According to DFT-r2SCAN, crystalline Ni3Ti deposited on amorphous HfSiO4, with 7 O/nm² at the interface (remark: a learned potential made the glass; this method failed its lab check) has an EWF of 4.646 eV.
At the r2SCAN+rVV10 with HSE06 band edges level, Fm-3m NiSi2(110) on Pm-3m BaSnO3(100) (remark: this method failed a lab check: a barrier's change between two metals on one substrate) shows an electron injection barrier of -0.04 eV and a hole injection barrier of 2.63 eV.